Simulation summary

A C atom (in C9H24N3Zr; bonded to 3 H and N; 3.3 Å above the adsorbate-free surface's top heavy atom) of the adsorbed product of the step O-H* + Zr(NEtMe)4 → O-Zr(NEtMe)3* + HNEtMe on (101) face of alpha-cristobalite SiO2 carrying 4.9 hydroxyls per square nanometre as single silanols (coverage 0.61 per nm²) was studied in HSE06 ΔSCF on r²SCAN+rVV10 geometries (remark: not checked against measurements; the product may have lower forms), where its core-level C 1s binding-energy shift (relative to C bonded to 3 H and N in gaseous Zr(NEtMe)4) equals 0.33 eV.